Calculated properties

## ordered In0.75Al0.25As (P-43m), lithium interstitial, ordered alloy
r2SCAN+rVV10 with HSE06 band edges results
remark: a lower state may be missing
maximum stable charge state: 1 e
minimum stable charge state: 0.00 e

## Co_Zr in free-standing monolayer 1T-ZrSe2
HSE06 hybrid DFT results
remark: a charge is only barely stable
highest stable charge state: 0.00 e
lowest stable charge state: -2 e